the gas-phase ion-pair formation e⁻ + SiPhF2 → SiPhF⁺ + F⁻ + e⁻ was studied in PBE0-D3(BJ)//ωB97X-D3(BJ) (remark: not checked against measurements), where its 0 K thermochemical threshold energy equals 10.02 eV.
splitting of CNC(CH2)NC* into CH2CNC* + CN* on the mixed cobalt/silicon-terminated CoSi(100) surface was studied in harmonic transition-state theory on RPBE//rev-vdW-DF2, where its log10 k_fwd (s⁻¹) at 200 °C equals -2.9, its log10 k_fwd (s⁻¹) at 300 °C equals -0.2, its log10 k_fwd (s⁻¹) at 400 °C equals 1.6 and its log10 of the backward rate constant in site⁻¹ s⁻¹ at 300 °C and unit coverages equals 2.3.
Within r2SCAN with HSE06 band edges, As on O's site in ZrO2 (space group Pca21) (on the 4a site with 3 Zr + 1 O neighbours at a mean 2.23 Å) (remark: the host's gap may be too narrow; this method missed its lab check) is found to have a (+3/+1) charge transition level above the VBM of 2.60 eV and a (+3/+1) charge transition level below the CBM of 2.90 eV.
Within r2SCAN+rVV10, a normal As-As bond close to the interface between Al2O3 and the As-terminated In0.5Ga0.5As(001) surface (1.2 Å into the In0.5Ga0.5As from interface 2, the lower As-terminated (001) face of In0.5Ga0.5As against Al2O3, total charge 0, reaction: As-As + H2 → As-H + H-As) (remark: one path at one site in one model; not checked against measurements) is found to have an IS energy referenced to the separated reactants, neutral site and gas-phase H2 of -0.03 eV and a relative energy of the final state (zero: separated neutral site and H2 gas molecule) of -0.09 eV.
Within harmonic transition-state theory on rev-vdW-DF2, the reaction CH3CO* → CH2CO* + H* on Si-terminated CoSi2(111) (remark: this method missed its lab check on barriers) is found to have a log10 k_fwd (s⁻¹) at 200 °C of 0.6, a log10 k_fwd (s⁻¹) at 300 °C of 2.7, a log10 k_fwd (s⁻¹) at 400 °C of 4.2 and a log10 of the backward rate constant in site⁻¹ s⁻¹ at 300 °C and unit coverages of 3.7.
an isolated pair of neutral Be and Ir atoms (lowest electronic state found, spin-unrestricted) was studied in scalar-relativistic r2SCAN, where its ⟨S²⟩ at 1 Å equals 0.75, its ⟨S²⟩ at 1.1 Å equals 0.75, its ⟨S²⟩ at 1.2 Å equals 0.77, its ⟨S²⟩ at 1.3 Å equals 0.79, its ⟨S²⟩ at 1.4 Å equals 0.81 and its ⟨S²⟩ at 1.5 Å equals 0.85.
An Ir_{i} center in diamond cubic silicon (in its lowest form at each charge) was studied in DFT-HSE06, where its ΔEf (q = 0) at a hydrostatic volume change ΔV/V0 = -1.5% equals 109 meV, its ΔEf (q = 0) at a hydrostatic volume change ΔV/V0 = +1.5% equals -105 meV, its formation energy shift for q = 0 under -2% in-plane biaxial strain on (001), energetically preferred orientation equals 112 meV, its formation energy shift for q = 0 under +2% in-plane biaxial strain on (001), energetically preferred orientation equals -216 meV, its formation energy at -1% strain under [110] uniaxial stress relative to the unstrained crystal, charge state 0, energetically most favourable orientation equals 13 meV and its formation energy at +1% strain under [110] uniaxial stress relative to the unstrained crystal, charge state 0, energetically most favourable orientation equals -69 meV.
As measured, Ni2Ge (P63/mmc) has a = 3.95, c = 5.04 Å (NiAs type). Within DFT-r2SCAN, dinickel germanide (Ni2Ge) (space group P63/mmc) (remark: the lattice has imaginary phonons at 295 K in one or more functionals) is found to have an a-axis lattice constant of 3.978 Å and a unit-cell parameter c of 5.036 Å.
F on C's site next to N on C's site in 4H-SiC (space group P63mc) (4H polytype, charge +1, spin 1/2, on the hexagonal site of C and the quasi-cubic site of C, about C1 symmetry, nucleus: C with 4 Si at 1.88 to 1.91 Å, 4.87 Å from the atom with the most spin) was studied in DFT-HSE06 (remark: this charge is never the stable one), where its isotropic ¹³C hyperfine coupling constant equals 26.6 MHz, its b(¹³C) (where A∥ = a + 2b) equals 3.46 MHz, its site spin magnetisation (Voronoi-cell integration) equals 0.033 electrons, its site-projected net spin of s character (PAW sphere) equals 0.004 electrons and its p-orbital spin population in the atom's PAW sphere equals 0.018 electrons.
defective monoclinic HfO2 (P21/c) containing non-charge-compensated O vacancies, 3.12% of O sites (clamped to the polar phase's (001) plane at +2% biaxial strain, in its own lowest orientation, Hf32O62 cell) was studied in r2SCAN+rVV10, where its average volume per cation equals 34.35 Å³ and its mean of the two in-plane normal stresses (positive in tension) equals 0.1 GPa.
the gas-phase reaction Zn(C2H5)(acac) → Zn(C2H5)(CH3) + CH3C(O)CHCO (acac: acetylacetonate) was studied in ωB97M(2)//PBE0-D3(BJ) (remark: the same calculation in ωB97M-V missed its lab check on main-group barriers; a bond opens before this saddle, over an unknown barrier), where its ΔH‡(298 K), single step equals 243.4 kJ/mol.
Within HSE06 on r2SCAN geometries, an H atom (neighbours Zn at 1.69 Å (which has 3 O), In at 2.00 Å (4 O); nearest O at 2.72 and 2.73 Å) at an O vacancy holding one H (charge +1; as H on metal; the missing O was bonded to 1 In, 1 Ga and 1 Zn; nearest metals In at 1.7 Å, Ga at 2.1 Å, Zn at 2.2 Å, Zn at 2.8 Å and Ga at 3.0 Å) in melt-quenched amorphous InGaZnO4 (quench rate 3 K/ps) (remark: such values missed their lab check, which had only other elements; a learned potential made the glass; the sign means little, as η is near 1) is found to have a ²H quadrupolar coupling constant (C_Q) of -0.037 MHz and an EFG asymmetry parameter η of 0.91.
the reactant complex of the gas-phase reaction HfCl4 + cyclo[NHSiH2NHSiH2] → Hf(cyclo[NSiH2NHSiH2])Cl3 + HCl (singlet; second reactant: a molecular model of a silazane ring of two Si; surface modeled: silicon nitride) was studied in PBE0-D3(BJ)//ωB97X-D3(BJ) (remark: not checked against measurements; a structure keeps a stray imaginary mode), where its enthalpy change from the free reactants at 298 K equals -86.4 kJ/mol.
CH3O adsorbed on C54-TiSi2(111) with Si termination was studied in r2SCAN+rVV10//rev-vdW-DF2 (remark: the same calculation in rev-vdW-DF2 missed its lab check), where its ΔEf (vs. CH4(g), H2O(g), H2(g)) equals 0.17 eV.
the gas-phase ion-pair formation e⁻ + MnI(CO)4 → MnI(CO)3⁻ + CO⁺ + e⁻ was studied in PBE0-D3(BJ)//ωB97X-D3(BJ) (remark: not checked against measurements; the double hybrid and the other functionals disagree), where its 0 K thermochemical threshold energy equals 12.95 eV.
Within r2SCAN+rVV10, MoOCl4 adsorbed on the amorphous Al2O3 surface carrying 7.2 OH per square nanometre (coverage 0.90 per nm², intact) (remark: one small patch, and a learned potential made the glass; the surface is metastable, as it has a lower form) is found to have a closest bonding distance of adsorbate Mo to surface O of 2.22 Å, a smallest H-acceptor separation among surface-donated O-H···Cl hydrogen bonds of 2.29 Å, a maximum adsorption-induced Mo–Cl bond length change of 0.080 Å and a maximum adsorption-induced Mo–O bond length change of 0.010 Å.